Crystal; System; Method; Remark; Spin-orbit-induced relative change in m*_opt of the undoped host at equivalent rigid-band electron doping [%]
F-43m GaSb containing 2.7×10²⁰ cm⁻³ of Ge_Ga defects (1.56% of Ga sites); neutral dopants in a periodic supercell, undoped r2SCAN+rVV10 lattice parameters; r²SCAN; the same calculation in HSE06 missed its lab check; 1